First-principles data

AgAu (space group R-3m), (01-12)-oriented surface | r²SCAN | work function: 4.74 eV
YTe3 (space group Cmcm), (010)-oriented surface | r2SCAN+rVV10 | work function: 4.97 eV